Calculated properties

Calculations on trigonal SnLuSbO6 (P312) with DFT-r2SCAN yield a hole eff. mass (ab plane) of 9.4 m_0 and a m_h* (∥ c) of 2.6 m_0.
With DFT-r2SCAN, we obtain for monoclinic CmS2 (P21/c) an effective electron mass in the c direction of 0.40 m_0, an electron m* (∥ b) of 0.42 m_0 and an electron effective mass along a of 0.67 m_0.
Calculations on cubic InAuPdY (F-43m) with DFT-r2SCAN yield a CIELAB lightness of 84, a CIELAB red-green coordinate a* of -3, a b* of 37 and a CIELAB chroma C* of 38.
With DFT-r2SCAN, we obtain for monoclinic Zn3Ag4Mg2 (C2/m) an absorptive part of the interband relative permittivity at 0.5 eV of 70, an absorptive part of the interband relative permittivity at 0.75 eV of 31, an absorptive part of the interband relative permittivity at 1 eV of 14, an absorptive part of the interband relative permittivity at 1.25 eV of 8.8, an absorptive part of the interband relative permittivity at 1.5 eV of 7.9 and an absorptive part of the interband relative permittivity at 2 eV of 10.
Calculations on CrZr3Te8 (R-3m) with r²SCAN+rVV10 yield an abs(C_Q) for Zr of 17.3 MHz and a highest Zr NQR frequency of 5.16 MHz.
With r²SCAN+rVV10 shifted to the HSE06 gap, we obtain for orthorhombic PtNa2Te2 (Cmc21) a calculated absorption threshold measured from the band-gap energy of 0.64 eV, a lowest photon energy with direct absorption coefficient α_dir ≥ 10 μm⁻¹ of 2.25 eV, a direct absorption coefficient at 589 nm of 2.9 per μm and a theoretical maximum power conversion efficiency of a 0.5 μm thick solar cell from direct absorption of 13.3 %.
Calculations on monoclinic Cd3Na2O4 (C2/m) with DFT-r2SCAN yield an electron effective mass for density of states calculations of 0.26 m_0, an effective density of states for electrons at T = 300 K of 3.3e+18 per cm³, an energy distance from the lowest conduction band to the next of 3.30 eV, a hole effective mass of 1.3 m_0, a density of states effective mass of holes of 4.2 m_0 and a hole effective density of states (Nv) at 300 K of 2.2e+20 per cm³.
With r²SCAN + SOC, we obtain for SrTiF6 (R-3m) a r²SCAN energy gap with spin-orbit interaction of 4.91 eV.
With DFT-r2SCAN, we obtain for HfCo4Sn (F-43m) a bare conduction-electron plasma energy E_p of 2.10 eV, a lowest-energy plasmon of 16.32 eV, a localized surface plasmon resonance quality factor −ε_1/ε_2 at 633 nm of 0.01, an absorptance averaged over the solar spectrum in the opaque limit of 40 %, a VLT (10 nm film) of 16 % and an average interband ε₂ between 800 and 2500 nm of 42.
With r²SCAN shifted to the HSE06 gap, we obtain for orthorhombic TcLiNaO4 (Cmcm) a calculated absorption threshold measured from the band-gap energy of 0.55 eV, a lowest photon energy with direct absorption coefficient α_dir ≥ 10 μm⁻¹ of 2.99 eV, a direct absorption coefficient at 589 nm of 0.46 per μm and a theoretical maximum power conversion efficiency of a 0.5 μm thick solar cell from direct absorption of 5.2 %.
With DFT-r2SCAN, we obtain for YCuIn (Pmma) a CIELAB lightness of 78, a CIELAB red-green coordinate a* of 2, a b* of 3 and a CIELAB chroma C* of 3.
Calculations on orthorhombic BaCuPO4F (P212121) with DFT-r2SCAN yield an electron effective mass for density of states calculations of 15 m_0, an effective density of states for electrons at T = 300 K of 1.4e+21 per cm³, a separation between the lowest conduction band and the next one of the same spin of 0.00 eV, an energy separation to the opposite-spin conduction band minimum of 3.46 eV, a hole effective mass of 2.9 m_0 and a density of states effective mass of holes of 7.4 m_0.